With BLYP+U+SOC, we obtain for EuZn2SiGe (Cmcm) (remark: doubtful: it includes the strain energy of another functional's geometry) an excess enthalpy over a mechanical mixture of I4/mmm EuZn₂Si₂ and I4/mmm EuZn₂Ge₂ of 2.193 meV/atom.